HfIrCoAl (space group I-4m2) by DFT (r2SCAN) -> a-axis lattice constant 4.376 Å, c 6.190 Å, ρ 12.79 g/cc, ⟨dNN⟩ 2.680 Å, mean nearest-neighbour (NN) distance of aluminum for a coordination number of 8 2.680 Å
Cd2SnO4 (space group Pbam), (110) surface, 9.7 Å film by DFT-PBEsol -> surface energy per unit area 1.12 J m⁻²
Y6Te3Se2 (space group C2/m) by DFT (r2SCAN) -> N(E) within ~0.4 eV of EF 0.570 states/eV per atom
Hf2V3Pt (space group R-3m), neutral antisite Pt on the vanadium sublattice (Pt_V), 24-atom cell by PBEsol+DMFT -> long-time d-shell moment in the paramagnet (maximum over sites) 0.286 Bohr magnetons, largest instantaneous d-electron local moment 1.927 Bohr magnetons
Y4AsP2 (space group P21/m), neutral P-on-As antisite, 28-atom cell, from the pure elements by rev-vdW-DF2 (remark: doubtful: it includes the strain energy of another functional's geometry) -> formation energy E_f 0.01 eV
(10-10) Rb2LiCrI6 surface (space group P-3m1), 20.5 Å film by PET-OMat-S (machine-learned potential) -> surface energy per unit area 0.04 J m⁻²
(110) ZrAlMoN3 surface (space group I4mm), 4.3 Å film by PET-OMAD-S (machine-learned potential) -> surface energy per unit area 1.19 J m⁻²
(111) Ti6CSb2 surface (space group Fm-3m), 9.6 Å film by DFT (r2SCAN) -> N(E) within ~0.2 eV of EF 1.098 states/eV per atom
LaRu2GeN (space group Cmcm), neutral La vacancy defect (Vac_La), 30-atom cell, from the pure elements by DFT-PBEsol -> formation energy E_f 4.65 eV
(100) CoAu2Zn5 surface (space group I4/mmm), 5.9 Å film by DFT-PBEsol -> calculated band-gap energy 0.00 eV
Mg2Pb5S7 (space group C2/m), neutral antisite S on the Pb sublattice (S_Pb) (site 2 of 3), 42-atom cell by vdW-DF-cx -> calculated largest eigenvalue gap in the neighborhood of the Fermi level 0.437 eV, calculated energy of the lowest unoccupied state relative to the highest occupied state 0.000 eV
IrCo2Ga (space group F-43m) by DFT-PBEsol -> a-axis lattice constant 5.807 Å